Simulation summary

| compound | system | functional | remark | quadrupole coupling C_Q of ⁶⁷Zn [MHz] | field-gradient asymmetry η |
|---|---|---|---|---|---|
| amorphous InGaZnO4 | Zn atom (bonded to 4 O; 3.45 Å from the defect) at an O vacancy (charge +2; the missing O was bonded to 1 In, 1 Ga and 1 Zn; nearest metals Ga at 2.1 Å, Zn at 2.1 Å, In at 2.5 Å, Ga at 3.0 Å and Zn at 3.4 Å) | r²SCAN | such values missed their lab check; a learned potential made the glass | -19.2 | 0.69 |